HSE06 on r2SCAN geometries gives an excess Sn atom in non-crystalline Ta₂O₅ (charge state q = +2, electron chemical potential at midgap, average over the cells' most stable sites) (remark: not checked against measurements; a learned potential made the glass; the glass settled further in some cells) a solution energy (atomic Sn reference) of -4.56 eV.
RPBE on rescaled r2SCAN geometries predicts that one S atom captured by the N monovacancy in ZrN (zirconium nitride) [Fm3̄m] (relative to the defect-free crystal, S adjacent to 6 Zr, H₂S as S source and H₂ as by-product, pure N as reservoir for the removed N) (remark: not checked against measurements) has an energy of solution ΔE_sol (ZPE not included) of 2.49 eV and a solution energy including r2SCAN zero-point energy of 2.43 eV.
r²SCAN predicts that Nb_{W} in WN (tungsten mononitride) [Pm3̄m] (chemical potentials bounded by the elemental phases or spontaneous vacancy formation, competing compounds not considered) (remark: not checked against measurements) has a dissolution energy of Nb from bulk Nb (W-rich) of -0.90 eV and a dissolution energy of Nb from bulk Nb (N-rich) of -1.86 eV.
r²SCAN gives an interstitial Ag in porous organosilicate glass (SiCOH) (methyl:Si ratio 2:3) (charge state q = +2, electron chemical potential at midgap, average over the cells' most stable sites) (remark: not checked against measurements; the glass is a bond-switching model) an incorporation energy with respect to bulk Ag of 6.08 eV and a solution energy (atomic Ag reference) of 3.21 eV.
PBE0-D3(BJ) on r2SCAN+rVV10 geometries gives one H2O molecule in amorphous MgAl2O4 (at one cell's lowest site, centred 2.02 Å from the nearest atom of the undisturbed glass, closest contact H to O 1.50 Å) (remark: not checked against measurements; a learned potential made the glass; bonds of the glass change; for the intact gas, which may also react with the glass) an insertion energy (from the gas phase, negative when bound) of -1.19 eV.
r²SCAN predicts that S bound to a monovacancy in Pt (platinum) [Fm3̄m] (S neighboring 8 Pt, incl. vacancy formation, μ_S from H₂S with H₂ as product) (remark: not checked against measurements; run without spin, though r2SCAN would give the crystal moments) has an energy of solution ΔE_sol (ZPE not included) of 1.34 eV and a zero-point-corrected energy of solution ΔE_sol of 1.25 eV.
r²SCAN predicts that one F atom captured by the Ti monovacancy in Al1 C1 Ti2 [P6₃/mmc] (F–Ti coordination number 3, V_Ti rearranged to V_Al + Al_Ti, vacancy E_f included, references: HF (giving off H₂) for F, the pure element for Ti) (remark: not checked against measurements) has an energy of solution ΔE_sol (ZPE not included) of 2.25 eV and a zero-point-corrected energy of solution ΔE_sol of 2.19 eV.
optB86b-vdW on r2SCAN geometries gives Pt on Hf's site in HfB2 [P6/mmm] (rich limits set by the pure elements or spontaneous vacancies, ignoring other compounds) (remark: not checked against measurements; may not be converged with the cell's size) a dissolution energy of Pt from bulk Pt (Hf-rich) of 5.65 eV and a dissolution energy of Pt from bulk Pt (B-rich) of 2.53 eV.